Computed values

We ran phonons alone in r2SCAN, at 300 K on Y4ThAs5 in I4/m and found that its electronic mean free path ℓ at room temperature calculated with r²SCAN is 17.2 nm.
When samarium stannate (Sm2Sn2O7) in Fd-3m is calculated with r²SCAN, the r2SCAN high-frequency relative permittivity is 4.11.
We ran r²SCAN on Fe3Ir in Fm-3m and found that its principal plasma energy ratio ħω_p,mid/ħω_p,max is 1, its flat-surface solar absorptance is 38 %, its T_vis (daylight, 10 nm thick film) is 21 %, its plasmonic quality factor −ε1/ε2 at 532 nm is 0.186, its reflectance R at λ = 532 nm is 57 % and its variation of reflectance R with polarisation at 532 nm is 0 points.
When Na2TiTeO6 in R3 is calculated with r2SCANh, the computed electronic band gap is 4.2 eV.
We ran r2SCAN, without spin-orbit coupling, averaged at 300 K, over all directions on BaCaTi2O6 in Amm2 and found that its ⟨mh*⟩ is 1.52 m0.
When YGe2 in Cmmm (wavelength: 633, thickness: 10) is calculated with GGA-PBEsol, the mean absorption cross section per unit volume of a small sphere in water at wavelengths from 400 to 700 nm is 13.8 μm² per μm³, the mean absorption cross section per unit volume of a small sphere in water at wavelengths from 700 to 1350 nm is 3.9 μm² per μm³ and the mean interband contribution to Im ε between 800 and 2500 nm is 57.6.
When ScHfN2 in R-3m is calculated with r2SCAN, from the Fermi surface, the directionally averaged Drude plasma energy is 6.63 eV.
We ran r²SCAN on tellurium pentoxide (Te2O5) in P21 and found that its bulk modulus B0 is 53 GPa.
When the (131) surface of Fe5B6 in Cmmm is calculated with r²SCAN, the surface energy σ is 1.8 J/m^2.
When the (310) face of antiperovskite Er3TlC in Pm-3m is calculated with r²SCAN, the surface energy σ is 1.6 J/m^2.
We ran r²SCAN on NaSc2S3 in P63/mmc and found that its formation energy is -2.0 eV per atom.
We ran GGA-PBEsol on ScNi in Pm-3m (wavelength: 250, thickness: 10) and found that its smallest principal value of ħω_p is 6.47 eV, its principal plasma energy ratio ħω_p,mid/ħω_p,max is 1, its reflectance R at λ = 250 nm is 53 %, its plasmonic quality factor −ε1/ε2 at 250 nm is 0.40, its CIE 1976 lightness (L*) is 68 and its a* (redness/greenness) is -1.
We ran r2SCAN+rVV10 on the (100) surface of Tl8S3Cl2 in C2/m and found that its surface energy σ is 0.2 J/m^2.
When rock-salt strontium monoxide (temperature: 600) is calculated with HSE, the c-axis κl at T = 600 K obtained by solving the BTE at the HSE06 level is 5.21 W m-1 K-1.
When LaBi3Ti3O12 in Pc is calculated with HSE, the computed electronic band gap is 3.8 eV.
When TmTaOs2 in P4/mmm is calculated with r²SCAN, the crystallographic density Dx is 17.52 g/cm³, the E_compound − E_competing phases is -56 meV/atom and the electronic density of states at the Fermi level N(EF) is 0.16 per eV per atom.
When ordered Mg0.75Zn0.25O in Pm-3m is calculated with r²SCAN, the a-axis lattice thermal conductivity at room temperature (r2SCAN, phonon BTE) is 23.15 W m-1 K-1, the lattice contribution to the thermal conductivity along b at room temperature (Boltzmann transport, r2SCAN meta-GGA) is 23.15 W m-1 K-1, the r2SCAN BTE lattice thermal conductivity along c at room temperature is 23.15 W m-1 K-1, the phonon mean-free-path at a normalised accumulated thermal conductivity of 0.5 at room temperature (Peierls–Boltzmann equation, r²SCAN) is 147.7 nm, the average lattice thermal conductivity κL at room temperature without isotope scattering (Boltzmann transport equation, r2SCAN) is 24.03 W m-1 K-1 and the four-phonon contribution to the total scattering rate of heat-carrying phonons at room temperature (BTE, r2SCAN) is 8.3 %.
When beta-iron(III) molybdate is calculated with r2SCAN+U, the frequency of the softest optical mode at the Brillouin-zone center is 17 cm^-1.
When Fe2Rh5Si in Pbam is calculated with r²SCAN, the shear elastic modulus is 104 GPa and the Young's modulus is 272 GPa.
When ZnFe2Sb2O8(OH)2 in P21/c is calculated with r2SCAN+U, the formation energy is -1.4 eV per atom.
We ran r²SCAN on MgHgZn2S4 in I-4 and found that its average volume per atom is 22 A^3/atom.
We ran HSE on Cu2CdSiTeSe3 in Cm and found that its formation energy is -0.5 eV per atom.
We ran r²SCAN on AcMnO3 in Pm-3m and found that its magnetization M is 0.8 μ_B/atom.
We ran HSE on indium titanate (In2TiO5) in Pnma and found that its static dielectric constant is 22.